r²SCAN predicts that orthorhombic KNaS (No. 62) has an electron mass (along c) of 0.31 m_e, an electron mass (along a) of 0.32 m_e and an electron mass (along b) of 0.34 m_e. r²SCAN predicts that monoclinic LaPuS4Th2 (No. 10) has a net moment of 0.00 μB per atom. r²SCAN predicts that trigonal Cu2Rh3Sb (No. 164) (remark: metallic, and in good metals electrons carry most of the heat) has a bulk over shear modulus of 3.29, a longitudinal sound speed of 5.06 km/s, a transverse sound speed of 2.35 km/s, a mean sound speed of 2.65 km/s, a Debye temperature of 328 K and a minimum lattice thermal conductivity of 0.94 W/(m K). r²SCAN+rVV10 predicts that triclinic C12H22N6O10 (No. 2) has a hole mass (at 3° from c) of 15 m_e and a hole mass (at 12° from the normal to the bc plane) of 34 m_e. r²SCAN gives orthorhombic Cu3MgY3 (No. 63) a states at the Fermi level per eV per atom of its element (Y 4d) of 1.25 and a states at the Fermi level per eV per atom of its element (Cu 3d) of 0.096. r²SCAN+SOC predicts that tetragonal AsClNbO5Rb (No. 129) has a valence spin splitting of 0.00 meV, a valence spin splitting coefficient α of 0.00 eV Å, a conduction spin splitting of 0.00 meV and a conduction spin splitting coefficient α of 0.00 eV Å. r²SCAN gives Ca12Zn6Ga (Im-3) a permittivity at 633 nm (ε1) of -11 and a permittivity at 633 nm (ε2) of 9.8. r²SCAN gives monoclinic AuNaO14S4 (No. 14) a r2SCAN gap without the coupling of 2.40 eV.